Computed values

When the reaction C2H5* + H2O → C2H6O + H* at a full inhibitor layer of iodoethane (bound by EtI → C2H5* + I*; 1.7 per nm²) on amorphous HfO2 with 6.7 OH per nm² (1.19 nm² cell, gas at 10 Pa) is calculated with transition-state theory on HSE06-D3(BJ)//r2SCAN+rVV10 (remark: r2SCAN+rVV10 missed its lab check on layers' densities and losses; one patch of a glass that a learned potential made), the activation energy for reaction out of the adsorbed state from the Arrhenius equation at 250 °C is 2.08 eV, the base-10 logarithm of the unimolecular rate constant from the adsorbed state in s⁻¹ at 250 °C is -7.5, the base-10 logarithm of the reverse rate coefficient in s⁻¹ at 250 °C is -6.9 and the log10 γ (γ = reaction probability per collision) at 250 °C is -17.8.
We ran transition-state theory on r2SCAN+rVV10 on the reaction [C4H9S]* + MoCl5 → Cl* + [C4H9S]MoCl4 at a full inhibitor layer of butanethiol (bound by BuSH → C4H9S* + ½ H2; 5.9 per nm²), less one molecule per cell, on bare Cu(100) (1.01 nm² cell, gas at 10 Pa) (remark: not checked against measurements; from a constrained structure, not a true saddle; the adsorbed precursor is ionized, so this holds only at about one per cell; the reference layer relaxed to a lower form; the top may be a constrained point on the way into the layer; with estimated vibrations) and found that its activation energy for reaction out of the adsorbed state from the Arrhenius equation at 400 °C is 0.53 eV, its log10 of the prefactor of the reaction from the adsorbed state in s⁻¹ at 400 °C is 12.2 and its base-10 logarithm of the unimolecular rate constant from the adsorbed state in s⁻¹ at 400 °C is 8.2.
When the reaction Mo(cht)(CO)3 → Mo(cht)(CO)2* + CO* (and then CO leaves to the gas; Mo(cht)(CO)3 = tricarbonyl(cycloheptatriene)molybdenum) at a full inhibitor layer of ethanol (bound by EtOH → C2H5O* + ½ H2; 6.7 per nm²), less one molecule per cell, on pristine (100) surface of TiN (1.78 nm² supercell, gas pressure 10 Pa) is calculated with transition-state theory on r2SCAN+rVV10 (remark: not checked against measurements; from a constrained structure, not a true saddle; with estimated vibrations), the activation energy for reaction out of the adsorbed state from the Arrhenius equation at 250 °C is 1.62 eV, the log10 of the prefactor of the reaction from the adsorbed state in s⁻¹ at 250 °C is 10.8, the base-10 logarithm of the unimolecular rate constant from the adsorbed state in s⁻¹ at 250 °C is -4.7, the base-10 logarithm of the reverse rate coefficient in s⁻¹ at 250 °C is 7.7 and the log10 γ (γ = reaction probability per collision) at 250 °C is -17.4.
We ran transition-state theory on optB88-vdW//r2SCAN+rVV10 on the reaction Mo(PhEt)2 → Mo(PhEt)* + PhEt (Mo(PhEt)2 = bis(ethylbenzene)molybdenum) on α-cristobalite SiO₂(101) (Si-H coverage 4.9 nm⁻²) (1.63 nm² supercell, gas pressure 10 Pa) (remark: r2SCAN+rVV10 missed its lab check on sticking probabilities; a lower path may exist; from a constrained structure, not a true saddle; with estimated vibrations) and found that its activation energy for reaction out of the adsorbed state from the Arrhenius equation at 250 °C is 2.46 eV, its base-10 logarithm of the unimolecular rate constant from the adsorbed state in s⁻¹ at 250 °C is -9.9 and its log10 γ (γ = reaction probability per collision) at 250 °C is -21.1.